First-principles data

Formula & Space group & System & Theory & Remark & Result & measured \\
\hline
Cu$_2$Ti$_3$O$_8$ & C2/m, No. 12 & - & Boltzmann equation in r2SCAN+U & - & relative contribution of phonon coherences to the lattice thermal conductivity at room temperature (BTE, r2SCAN+U) 18.85 %; average phonon linewidth-to-frequency ratio at room temperature from the Boltzmann transport equation with r2SCAN+U 5.34 % & - \\
V$_2$CoNi & P4/mmm, No. 123 & - & PBEsol & - & volume 11.3 Å^3/atom & - \\
Ca$_2$CuNi$_2$V$_3$O$_{12}$ & C2/c, No. 15 & - & r2SCAN+U & - & enthalpy of formation -2.31 eV/atom & - \\
LaThRu$_2$As$_2$O$_2$ & P4mm, No. 99 & - & r2SCAN & - & volume 17.4 Å^3/atom & - \\
Sr$_3$HfV$_2$O$_9$ & P$\bar{3}$m1, No. 164 & double counting: following, bands: r2scan, kelvin: 600 & r2SCAN+DMFT at 600 K, paramagnetic, with an assumed rate for phonons & with mostly assumed scattering & ρ$_{DMFT}$(600 K) 261 micro-ohm cm & - \\
In$_2$Ti$_2$O$_7$ & Fd$\bar{3}$m, No. 227 & - & HSE06 & - & enthalpy of formation -2.37 eV/atom & - \\
Bi3Se4 & R-3m & - & optB86b-vdW & - & magnetization M 0.00 Bohr magnetons per atom & - \\
Tb$_4$CoFeAlCrO$_{12}$ & P$\bar{1}$, No. 2 & (010) face & r2SCAN+rVV10 & - & E$_{surf}$ 1.92 J/m² & - \\
FeNiSi$_4$ & I4$_1$/amd, No. 141 & (111) face, without spin polarization & r2SCAN & - & WF 4.99 eV & - \\
Al2Ti5N8H2 & P-3m1 & spin-orbit: if heavy & r2SCAN & - & r2SCAN logarithmically averaged phonon energy ħω_log, with the spin-orbit coupling correction if any 29.7 meV; London magnetic penetration depth of the defect-free crystal (r2SCAN plus any SOC correction) 75 nm; clean-limit coherence length (r2SCAN, with any SOC correction) 16 nm; r2SCAN Fermi-surface spread of the superconducting gap Δ$_k$, including any spin-orbit correction 29 %; λ$_{ep}$⟨(ħω)²⟩ in r²SCAN, including any correction for spin–orbit coupling 1351 meV² & - \\
tetragonal platinum monosulfide & - & temperature: 300 & Boltzmann equation in r2SCAN & - & average lattice thermal conductivity at room temperature from the Boltzmann transport equation with r2SCAN 75.14 W/m·K; smallest eigenvalue of the κ$_L$ tensor at room temperature (r2SCAN-BTE) 73.67 W/m·K; anisotropy factor κ$_{lat}$(max)/κ$_{lat}$(min) at room temperature from the BTE with the r2SCAN meta-GGA 1.03; mean relative phonon linewidth at room temperature (r2SCAN) 0.2 %; relative coherence contribution to the lattice thermal conductivity at room temperature (BTE, r2SCAN) 0.09 % & - \\
PbSnS$_2$ & Pmn2$_1$, No. 31 & - & r2SCAN+rVV10 & - & magnetization M 0.00 Bohr magnetons per atom & - \\
Zn$_4$P$_2$Te & Fd$\bar{3}$m, No. 227 & - & r2SCAN+rVV10 & - & bulk modulus B$_0$ 70 GPa & - \\
TlAg$_2$Ga$_3$Al$_4$S$_{12}$ & P2$_1$, No. 4 & - & r2SCAN & - & bulk modulus B$_0$ 36 GPa & - \\
silver aluminum diselenide (AgAlSe$_2$) & Pna2$_1$, No. 33 & temperature: 300 & r2SCAN+rVV10 & - & lattice thermal conductivity κ$_L$ in the c direction at room temperature from the phonon BTE with the r2SCAN functional 0.62 W/m·K & - \\
delafossite copper indium oxide & - & temperature: 300, grain: 50 & Boltzmann equation in r2SCAN+U & - & r2SCAN+U BTE lattice thermal conductivity κ$_{lat}$ at room temperature, averaged over x, y and z 30.74 W/m·K; κ$_{lat}$ along the lowest-conductivity axis (T = 300 K, BTE, r²SCAN+U) 26.77 W/m·K; r2SCAN+U Boltzmann-transport phonon thermal conductivity anisotropy factor (highest/lowest direction) at room temperature 1.44; average phonon linewidth-to-frequency ratio at room temperature from the Boltzmann transport equation with r2SCAN+U 1.10 %; relative contribution of phonon coherences to the lattice thermal conductivity at room temperature (BTE, r2SCAN+U) 0.35 %; average κ$_{lat}$ (r2SCAN+U, 300 K, grain size 50 nm) 10.6 W/m·K & - \\
monoclinic copper(II) oxide & C2/c, No. 15 & temperature: 300 & r2SCAN+U & without scattering by spins & lattice thermal conductivity along the most conductive direction at room temperature (BTE, r2SCAN+U) 68.79 W/m·K; orientation-averaged κ$_{ph}$ at room temperature with all elements monoisotopic (Boltzmann transport, r2SCAN with a Hubbard U correction) 49.74 W/m·K; r2SCAN+U phonon thermal conductivity in the a direction at room temperature from Boltzmann transport theory 68.06 W/m·K; b-axis lattice thermal conductivity κ$_l$ at room temperature from Boltzmann transport theory at the r²SCAN+U level 45.70 W/m·K; phonon thermal conductivity in the c direction at room temperature from the BTE with r2SCAN+U force constants 32.23 W/m·K & thermal conductivity 17.7 W/(m K) (ceramic, 310.9 K), thermal conductivity 17.65 W/(m K) (300 K) \\
cadmium arsenate (Cd$_3$(AsO$_4$)$_2$) & P2$_1$/c, No. 14 & - & HSE06 & - & theoretical E$_g$^dir 3.68 eV & - \\
YTa$_2$O$_5$N & Pc, No. 7 & (110) face & r2SCAN & - & E$_{surf}$ 1.53 J/m² & - \\
Mg3SnN & Pm-3m & - & Meep, on r2SCAN & - & wire-grid extinction ratio (ER) at λ = 365 nm 24.2 dB; WGP transmittance at 365 nm 66 % & - \\
Tl$_2$GeTe$_3$ & P2$_1$/c, No. 14 & - & r2SCAN+rVV10 & - & magnetization M 0.00 Bohr magnetons per atom & - \\
Ti$_4$TaN$_5$ & I4/m, No. 87 & spin-orbit: if heavy & Eliashberg theory (on r2SCAN's linear response, with PBEsol's spin-orbit correction) & - & ξ$_0$ (clean limit) 30 nm; r2SCAN Fermi-surface spread of the superconducting gap Δ$_k$, including any spin-orbit correction 34 %; λ$_{ep}$⟨(ħω)²⟩ in r²SCAN, including any correction for spin–orbit coupling 1186 meV² & - \\
GaGe2Si4As & R3m & - & Boltzmann equation in r2SCAN & - & relative coherence contribution to the lattice thermal conductivity at room temperature (BTE, r2SCAN) 0.72 %; anisotropy factor κ$_{lat}$(max)/κ$_{lat}$(min) at room temperature from the BTE with the r2SCAN meta-GGA 1.65; smallest eigenvalue of the κ$_L$ tensor at room temperature (r2SCAN-BTE) 30.18 W/m·K; average phonon broadening relative to mode frequency at room temperature from the BTE with the r2SCAN functional 0.35 %; orientationally averaged κ$_{lat}$ at room temperature from r2SCAN 43.2 W/m·K & - \\
LuAlMoO$_6$ & Pna2$_1$, No. 33 & - & r2SCAN+U & - & enthalpy of formation -2.94 eV/atom & - \\